Calculated properties

formula	system	theory	remark	result
clean Si(001)-2×1 at an in-plane strain of −1.5%	reaction P (adatom) + Si (top layer) → P (top layer) + Si (adatom) (an adatom's exchange into the top layer), 2.29 nm² cell	r2SCAN+rVV10	not checked against measurements	activation energy E<sub>a</sub> 1.13 eV; activation energy of the reverse reaction 1.10 eV
Si(110) surface with each topmost Si atom capped by one hydrogen atom	reaction Si-H* + PH2(tBu) → Si-PH(tBu)* + H2 (PH2(tBu) = (tert-butyl)phosphine), 1.25 nm² cell	r2SCAN+rVV10	this method missed its lab check on barriers	surface reaction barrier starting from the adsorbed state 1.92 eV; TS energy relative to separated reactants 1.63 eV
amorphous SiO2 with 4.1 OH per nm²	etch step (*O)2SiF2 + HF(g) + HF(g) → (*O)SiF3 + *OH + HF(g) (HF breaking the Si-O back bond, with a second HF as the proton's relay), at a site where one Si atom starts bonded to F at 1.58, F at 1.58, O at 1.59, O at 1.61 Å, 1.45 nm² cell	HSE06-D3(BJ)//r2SCAN+rVV10	r2SCAN+rVV10 missed its lab check on barriers; one patch of a glass that a learned potential made; one site of one small amorphous model; the reference surface relaxed to a lower form; the surface is metastable, as it has a lower form	E(TS) − E(adsorbed state) 0.98 eV; TS energy relative to separated reactants -0.08 eV; transition-state energy relative to the adsorbed products 0.84 eV
clean (110) surface of tungsten	reaction C2H5O* → C2H4O + H* at a full inhibitor layer of ethanol (bound by EtOH → C2H5O* + ½ H2; 6.7 per nm²), 1.48 nm² cell	optB88-vdW//r2SCAN+rVV10	r2SCAN+rVV10 missed its lab check on layers' densities and losses	reaction barrier 0.86 eV; energy of reaction to the adsorbed products 0.25 eV; energy of reaction to the separated products 1.48 eV; gaseous product desorption energy 1.23 eV
Cu<sub>2</sub>O(100) model of the Cu native oxide, with 5.6 bridging OH sites per nm²	reaction [C6H6N]* + MoCl5 → Cl* + [C6H6N]MoCl4 at a full inhibitor layer of aniline (bound by aniline + OH* → C6H6N* + H2O; 4.2 per nm²), less one molecule per cell,, 1.43 nm² cell	r2SCAN+rVV10	not checked against measurements; a structure isn't fully relaxed; from a constrained structure, not a true saddle; the adsorbed precursor is ionized, so this holds only at about one per cell	surface reaction barrier starting from the adsorbed state 1.68 eV
4H-SiC(0001), with one OH on each top Si atom	reaction O-H* + MoF6 → O-MoF5* + HF, 0.98 nm² cell	r2SCAN+rVV10	this method missed its lab check on barriers; a higher saddle may lie on the way; an electron probably moves on adsorption; on the hexagonally stacked one of this polytype's two terraces	surface reaction barrier starting from the adsorbed state 0.20 eV
bare Ir(111)	reaction SiHMe3 → SiMe3* + H* (dissociative adsorption), 1.02 nm² cell	r2SCAN+rVV10	this method missed its lab check on barriers; no saddle was found	activation energy from the start of the reaction path 0.00 eV
(0001) surface of β-Si<sub>3</sub>N<sub>4</sub> covered with NH<sub>2</sub> (6.0 nm⁻²) and NH (6.0 nm⁻²)	reaction N-SiH2(NEt2)* + N → N-SiH2(NEtCHMe)* + NH (hydrogen abstraction by a radical; following N-H* + SiH2(NEt2)2 → N-SiH2(NEt2)* + HNEt2; the grafted Si is bonded to one NH of the surface), 1.50 nm² cell	HSE06-D3(BJ)//r2SCAN+rVV10	not checked against measurements	E<sub>act</sub> (adsorbed reactants → TS) 0.47 eV; E<sub>TS</sub> relative to the separated reactants 0.46 eV; reverse energy barrier from the product state before desorption 0.30 eV; effective barrier with desorption included (largest climb from any state to a later one along the reaction path) 0.47 eV
clean AlN(0001) 2x2, Al adatom model	reaction N2H4(g) → N2H3* + H* (dissociative adsorption; N2H3 goes to the Al rest atom and H to the Al adatom) at an adatom and the nearest rest atom (bare Al and bare Al), 1.00 nm² cell	HSE06-D3(BJ)//r2SCAN+rVV10	r2SCAN+rVV10 missed its lab check on barriers	barrier height referenced to the adsorbed state 0.85 eV; transition state energy with respect to the isolated reactants -1.32 eV; activation energy of the reverse reaction 1.22 eV
bare TiN(100) slab	reaction RuCp2 → Ru(C5H5)* + C5H5* (RuCp2 = bis(cyclopentadienyl)ruthenium), 1.16 nm² cell	RPBE//r2SCAN+rVV10	r2SCAN+rVV10 missed its lab check on barriers; a structure isn't fully relaxed	surface reaction barrier starting from the adsorbed state 2.57 eV; TS energy relative to separated reactants 2.90 eV
clean Ge(001)-2×1	reaction GeH4(g) → GeH3* + H* (dissociative adsorption; GeH3 goes to the P atom and H to the Ge atom) at the two atoms of one dimer (bare Ge and bare P), 2.56 nm² cell	HSE06-D3(BJ)//r2SCAN+rVV10	r2SCAN+rVV10 missed its lab check on barriers	barrier height referenced to the adsorbed state 0.50 eV; activation energy of the reverse reaction 1.59 eV
Ge(001)-(2×1):Cl surface, apart from the reacting sites	reaction B2H6(g) → BH3* + BH3(g) (dissociative adsorption) at the two atoms of one dimer (bare Ge and bare Ge), 2.56 nm² cell	RPBE//r2SCAN+rVV10	r2SCAN+rVV10 missed its lab check on barriers; the products lie above the transition state; the saddle covers only part of the step	barrier height referenced to the adsorbed state 0.95 eV; transition state energy with respect to the isolated reactants 0.94 eV; overall reaction barrier, maximum energy rise from any state to a subsequent state, including product desorption 1.16 eV